Simulation summary

* InGaZnO₄ (amorphous), reaction Zn-O + H2 → Zn-H + H-O of one molecule with one Zn-O bond, at one 1.99 Å bond picked as typical, with the attacked Zn bonded to 4 O, and the leaving O to 3 Zn and 1 In at angles of 107°, 108° and 126° to the bond, in the product: r²SCAN+rVV10 (remark: a learned potential made the glass; other bonds change too; reducing the cations instead may be far more favourable) net charge on the attacked Zn by Bader partitioning 1.19 e, net atomic charge of the leaving O from Bader analysis -1.28 e, Bader charge of the molecule's attacking hydrogen -0.41 e, QTAIM charge of the transferred H atom 0.53 e
* Zn₂SiO₄ (amorphous), reaction Zn-O + H2 → Zn-H + H-O of one molecule with one Zn-O bond, at one 3.36 Å bond picked for a low transition state, with the attacked Zn bonded to 3 O, and the leaving O to 1 Si and 2 Zn at angles of 65°, 113° and 139° to the bond, with the molecule beside it, before it reacts: r²SCAN+rVV10 (remark: a learned potential made the glass; other bonds change too) net charge on the attacked Zn by Bader partitioning 1.32 e, net atomic charge of the leaving O from Bader analysis -1.47 e, Bader charge of the molecule's attacking hydrogen -0.06 e, QTAIM charge of the transferred H atom 0.08 e
* amorphous ZnSnO3, reaction Zn-O + NH3 → Zn-NH2 + H-O of one molecule with one Zn-O bond, at one 1.91 Å bond picked as typical, with the attacked Zn bonded to 4 O, and the leaving O to 2 Zn and 1 Sn at angles of 103° and 117° to the bond, with the molecule beside it, before it reacts: r²SCAN+rVV10 (remark: a learned potential made the glass; other bonds change too) net charge on the attacked Zn by Bader partitioning 1.27 e, net atomic charge of the leaving O from Bader analysis -1.27 e, net atomic charge of the molecule's N from Bader analysis -1.37 e, QTAIM charge of the transferred H atom 0.53 e